Calculated properties

According to r²SCAN, Al1 Cu2 Ga1 S4 (I-4) has a lattice thermal conductivity along the most conductive direction at 300 K (BTE, r2SCAN) of 8.31 W/m-K.

At the r²SCAN+rVV10 level, 4H-cadmium bromide shows a lattice thermal conductivity along the most conductive direction at 300 K (BTE, r2SCAN) of 2.33 W/m-K.